| Crystal | Symmetry | System | Method | Remark | Result |
|---|---|---|---|---|---|
| amorphous In-Ga-Zn oxide (In:Ga:Zn = 4:2:3) | - | Zn atom (bonded to 4 O; 2.46 Å from the defect) at interstitial H (charge +1; as a hydroxyl; nearest metals Zn at 2.4 Å, Zn at 2.5 Å, Ga at 2.6 Å, In at 2.7 Å and In at 2.8 Å) | LAK on r2SCAN geometries | such values missed their lab check; a learned potential made the glass | ⁶⁷Zn quadrupole coupling constant (C_Q) 22.9 MHz |
| VIr3 | Pm-3m | single-crystalline, (111) top surface, I ∥ [10-1], specularity parameter p = 0 at all surfaces | r2SCAN + a Boltzmann size-effect model | not checked against measurements; its bulk resistivity comes from a calculation that missed its lab check | ρ_film (5 nm, 295 K) 21.8 μΩ·cm; ρ_film (10 nm, 295 K) 16.4 μΩ·cm; ρ_film (20 nm, 295 K) 13.5 μΩ·cm |
| DB_As (back bonds to 2 Ga + 1 Al) near the Al2O3/GaAs interface on the As-terminated (001) face of GaAs | - | 1.0 Å into the GaAs from interface 2, the lower As-terminated (001) face of GaAs against Al2O3, total charge 0, reaction: As• + H2 → As-H + H | DFT-HSE06 | one path at one site in one model; the released atom ends up bonded, not free; not checked against measurements | forward reaction barrier 0.58 eV |
| a-InGaZnO4 (cooling rate 3 K/ps) | - | In atom (bonded to 5 O at 2.07 to 2.24 Å), no defects, quench #1 | r2SCAN with semicore states | such values missed their lab check, which had only other elements; a learned potential made the glass | ¹¹⁵In NQCC (C_Q) -158 MHz |
| pair of neutral K and Fe atoms in vacuum | - | state: lowest found, energy reference: free atoms | scalar-relativistic MP2 | not checked against measurements | pair interaction energy at an interatomic distance of 0.5 Å 951.8 eV; pair interaction energy at an interatomic distance of 0.6 Å 528.5 eV; pair interaction energy at an interatomic distance of 0.7 Å 286.8 eV; pair interaction energy at an interatomic distance of 0.8 Å 164.5 eV; pair interaction energy at an interatomic distance of 0.9 Å 100.6 eV; pair interaction energy at an interatomic distance of 1 Å 64.17 eV |
| chlorinated m-HfO2(-111) with 2.3 terminal and 6.9 bridging Cl per nm² | - | etch step *HfCl2 + *O + HF(g) + H2O(g) → *HfCl2-F + *O-H + H2O(g) (HF splitting its H-F bond over HfCl2 and O, with H2O as the proton's relay), at a site where one Hf atom starts bonded to O at 1.98, O at 2.03, O at 2.06, O at 2.17, O at 2.31, Cl at 2.42, Cl at 2.73 Å, 1.31 nm² cell | r2SCAN+rVV10 | includes the strain of a crowded layer | product-state length of the new Hf-F bond 1.92 Å; product-state length of the new O-H bond 1.03 Å |
| perovskite SrHfO3 with 1 V_Hf + 2 V_O per 8 f.u. | - | 0 K clamped monodomain response, lowest-energy atomic arrangement found, zero-stress geometry in P1, axes a_pc ≤ b_pc ≤ c_pc | DFT (LDA) | not checked against measurements | b-axis relative permittivity between −1 and +1 MV/cm 24.9; ΔP_b at 1 MV/cm (stiffer polarity) 2.11 μC/cm²; ESD at 1 MV/cm along b (stiffer bias polarity) 1.06 J/cm³; field-induced polarization at 1 MV/cm along b in the softer sense 2.13 μC/cm²; charged energy density for a b-axis field of 1 MV/cm with the dielectrically softer polarity 1.06 J/cm³ |
| the gas-phase dissociative ionization e⁻ + CClBrI → CBrI + Cl⁺ + 2 e⁻ | - | - | PBE0-D3(BJ)//ωB97X-D3(BJ) | not checked against measurements | 0 K thermochemical threshold energy 16.22 eV |
| N_O + F near the interface of amorphous Al2O3 on amorphous InGaZnO4 | - | 0.2 angstroms inside the InGaZnO4 (amorphous) from interface 1 | DFT-HSE06 | one site in one model | total spin magnetization in charge state +2 2 Bohr magnetons; maximum Hirshfeld spin moment on a single atom (N), charge state +2 1.10 Bohr magnetons |
| gas-phase dissociation SiMe2(NiPr2) → SiMe(NiPr2) + CH3 | - | - | PBE0-D3(BJ)//ωB97X-D3(BJ) | not checked against measurements | bond cleavage energy at 0 K 2.17 eV |
| α-cristobalite SiO2(101) with 4.9 single silanols per nm² | - | reaction O-WCl4* + AlMe3 → O-WMeCl3* + AlMe2Cl (ligand swap with a co-reactant; following O-H* + WCl5 → O-WCl4* + HCl; the grafted W is bonded to one O and one OH of the surface), 1.63 nm² cell | r2SCAN+rVV10 | - | q_Bader of the reacting W atom at the TS 2.39 e; q_Bader of the reacting Cl atom at the TS -0.74 e; q_Bader of the reacting Al atom at the TS 2.39 e; q_Bader of the reacting C atom at the TS -0.61 e |
| As-terminated In0.5Ga0.5As(001)/Al2O3 heterostructure | - | In atom (bonded to 3 As at 2.55 to 2.56 Å; 4.2 Å from the defect's centre; 5.7 Å into the In0.5Ga0.5As from the interface) at O on As's site with added H (charge +2; 3.0 Å into the In0.5Ga0.5As from the interface) in a stack | HSE06 ΔSCF | atoms' shifts narrowly missed their lab check; one small model of the interface; the alloy is an ordered stand-in | In 3d CLS vs. the mean BE in the defect-free In0.5Ga0.5As interior 0.91 eV |
| gaseous BCl2(OiPr)⁺ | - | doublet, cation of: dichloro(isopropoxy)borane | ωB97X-D3(BJ) | - | stockholder (Hirshfeld) charge on B 0.25 e; lowest net atomic charge on Cl from Hirshfeld population analysis 0.03 e; most positive Hirshfeld charge on a single Cl atom 0.05 e; Hirshfeld charge on the isopropoxide ligand 0.68 e; Hirshfeld atomic spin population of boron 0.01; lowest Hirshfeld spin population among the chlorine atoms 0.01 |
| Yb(C5H5)3 in solid form | - | crystallizing as discrete molecules in P212121, with Z = 4 for the primitive cell | rev-vdW-DF2 | this method missed its lab check on differences between like compounds | change in zero-point vibrational energy (ZPVE) upon sublimation -3.8 kJ mol⁻¹ |
| wurtzite AlN | P6_3mc | As atom occupying a N lattice site (AsN), q = +1, 1 unpaired spin | DFT-PBEsol | its small supercell probably lowers the symmetry; from a small supercell, whose images affect the defect strongly; sensitive to a small gap between the defect's levels | on-site IFC of As (softest axis) 14.0 eV/Å²; As self-force constant in the principal direction of intermediate stiffness 18.0 eV/Å²; on-site force constant of As along the stiffest direction 19.0 eV/Å² |
| heavily doped Ge (Fd-3m) with N substituting for 1.56% of the host atoms (6.8×10²⁰ cm⁻³) | - | neutral dopants arranged periodically, cell fixed to the undoped r2SCAN cell | DFT-r2SCAN | not checked against measurements | computed shift in band-gap energy when only the dopants' lattice strain is included 0.049 eV |
| H interstitial near the nitrided SiO2/4H-SiC interface on the polar faces | - | 4.9 Å into the 4H-SiC from interface 1, the Si face, (0001), of 4H-SiC against nitrided SiO2, bonded to 1 C + 1 Si at charge +1, bonded to 4 Si at charge -1 | DFT-HSE06 | one site in one model; its depth differs with its charge; this method missed its lab check | thermodynamic charge-state transition energy (+1/-1) measured from the valence band top of 4H-SiC 1.78 eV; +1/-1 defect level measured down from the conduction-band bottom of 4H-SiC 1.35 eV; trap energy E_T − E_V for the +1/-1 transition, with respect to the a-SiO2 valence band 4.28 eV; CTL (+1/-1) depth below the a-SiO2 CBM 3.19 eV |
| amorphous In-Ga-Zn oxide (In:Ga:Zn = 1:1:2) | - | O atom (bonded to 2 In and 2 Zn; 3.86 Å from the defect) at an O vacancy (charge 0; the missing O was bonded to 2 In and 1 Ga; nearest metals In at 2.0 Å, In at 2.4 Å, Ga at 2.6 Å, Zn at 3.1 Å and In at 3.8 Å) | DFT-r2SCAN | not checked against measurements; a learned potential made the glass; with the core hole its sign may differ | initial-state O 1s core-level shift (CLS) from the mean O binding energy in the defect-free film -0.05 eV; ΔE_B(O 1s, initial state) with respect to the same site in the defect-free cell -0.05 eV |
| SiOH* dissociation to OH* + Si* at the (10-15) surface of ruthenium | - | - | RPBE//rev-vdW-DF2 | not checked against measurements | reaction energy relative to isolated adsorbed species, without coadsorbate interactions 0.08 eV |
| Ti in place of one Si atom 4.4 Å below the Si-terminated C54-TiSi2(111) surface | - | axes a < b < c | r2SCAN+rVV10 on rescaled rev-vdW-DF2 geometries | the same calculation in rev-vdW-DF2 missed its lab check on pure metals; the clean surface is partly reconstructed | formation energy of substitutional Ti on the Si site (referenced to the elemental solids) 0.75 eV |
| gas-phase dissociative ionization e⁻ + TaEtCl2 → TaCl2 + C2H5⁺ + 2 e⁻ | - | - | PBE0-D3(BJ)//ωB97X-D3(BJ) | not checked against measurements; a ground state's spin is unsure | 0 K thermochemical threshold energy 10.98 eV |
| Mo(110) with half a monolayer of O adsorbed at three-fold hollows in a (2×1) pattern | - | I atom (bonded to 3 Mo of the surface; one of 2 alike) of reacted SiH2I2 (split into SiH2 (on O) and 2 × I (on Mo)), adsorbed at an areal density of 0.89/nm² | r2SCAN on r2SCAN+rVV10 geometries | other products may be lower | net Bader charge of the iodine atom in the ground state -0.34 e; Bader charge on core-ionised I, counting the hole's positive charge 0.04 e; adsorbate's uptake of Bader electrons in response to core ionisation (overstates the charge transfer) 0.66; max–min spread in initial-state I 3d5/2 chemical shifts among like atoms 0.13 eV |
| Si0.5Ge0.5(100)-(2×1), with one H on each dimer atom | - | etch step (*Ge)2(*SiH)GeH + HCl(g) → (*Ge)2GeHCl + *SiH2 (HCl breaking the Ge-Si dimer bond), 1.22 nm² cell | HSE06-D3(BJ)//r2SCAN+rVV10 | not checked against measurements; one random arrangement of the alloy | ΔE_ads before reaction (negative if bound) -0.18 eV; reaction energy from the separated reactants to the product -0.72 eV |
| elementary step C2H5* + * → C2H4* + H* on RuAl(100) with Al termination | - | - | RPBE//rev-vdW-DF2 | - | transition-state energy relative to the adsorbed reactant 1.26 eV |
| gaseous GaMe(dmp) | - | name: (3-dimethylaminopropyl)(methyl)gallium | ωB97M-V//ωB97X-D3(BJ) | not checked against measurements | IE_ad 4.67 eV |
| reaction dmap* → CH3CHCH2N(CH3)CH3* + O* on Al-terminated θ-CuAl2(001) | - | dmap: 1-dimethylamino-2-propoxide | r2SCAN+rVV10//rev-vdW-DF2 | the same calculation in rev-vdW-DF2 missed its lab check; a structure isn't fully relaxed | transition-state energy relative to the adsorbed reactant 1.15 eV |
| aqueous conversion of [Ce(OH)3(H2O)4]⁺ (pentagonal bipyramidal, singlet) to [Ce(OH)3(H2O)3]⁺ (octahedral, singlet) | - | atom balance closed with H2O(liq) | ωB97M-V/SMD//B3LYP-D4 with 12 explicit outer waters and a learned potential's vibrations | not checked against measurements; unsure by about 10 kJ/mol | standard Gibbs energy difference (products − reactants) at 25 °C 32.0 kJ mol⁻¹ |
| intermediate in the aqueous oxidation of the Si-Si bond of SiH2(OH)-Si(SiH3)2GeH3 (a cluster model of SiGe) by HO2⁻ | - | 3 further explicit waters, etchant at 1 mol/L, multistep oxidation; at this point: adduct | ωB97M-V/SMD//B3LYP-D4 | - | Si–Si(leaving group) Wiberg bond index 0.83; IAO atomic charge at the Si centre 0.95 e; IAO charge on the leaving Si -0.20 e |
| InGaZnO4 (space group R3m) doped with 3.1×10²¹ cm⁻³ B on 25% of the Ga sites | - | crystal with Ga and Zn in separate layers, periodic array of neutral dopants, at the undoped r2SCAN lattice, site symmetry 3m, no spin-orbit coupling | HSE06 on r2SCAN geometries | not checked against measurements; the valence band edge is ill-defined | computed in-gap impurity band centroid above the valence band edge 0.26 eV; computed lowest energy of the dopant-induced band in the gap, referenced to the top of the valence band 0.13 eV; computed high-energy edge of the impurity band in the forbidden gap, measured from the top of the valence band 0.38 eV; electron occupancy of the impurity band in the bandgap 100 %; B site-projected character of the impurity band (IB) within the bandgap 0.0 %; projection of the in-gap impurity band onto the atoms adjacent to B 47 % |
| reaction Ir(EtCp)(chd)(g) + 29/2 O2(g) → Ir(s) + 13 CO2(g) + 11/2 H2(g) + 3 H2O(g) | - | chd: 1,3-cyclohexadiene | RPBE//rev-vdW-DF2 | this method missed its lab check, putting depositions too far uphill | reaction energy (electronic) -58.09 eV; reaction Gibbs energy at 200 °C with all gaseous species at partial pressures of 1 bar -62.06 eV; reaction Gibbs energy at 300 °C with all gaseous species at partial pressures of 1 bar -62.75 eV; reaction Gibbs energy at 400 °C with all gaseous species at partial pressures of 1 bar -63.48 eV |
| pair of neutral Hf and Bi atoms in vacuum | - | state: lowest found, energy reference: free atoms | scalar-relativistic r2SCAN | not checked against measurements | pair interaction energy at an interatomic distance of 0.45 Å 7882.3 eV; pair interaction energy at an interatomic distance of 0.5 Å 5495.9 eV; pair interaction energy at an interatomic distance of 0.6 Å 2827.3 eV; pair interaction energy at an interatomic distance of 0.7 Å 1571.8 eV; pair interaction energy at an interatomic distance of 0.8 Å 914.6 eV; pair interaction energy at an interatomic distance of 0.9 Å 553.1 eV |
| amorphous indium gallium zinc oxide with an atomic ratio of In:Ga:Zn = 3:1:2 | - | In atom (bonded to 6 O at 2.04 to 2.63 Å), no defects, quench #4 | HSE06 on r2SCAN geometries | such values missed their lab check, which had only other elements; a learned potential made the glass; the sign means little, as η is near 1 | ¹¹⁵In NQCC (C_Q) -157 MHz |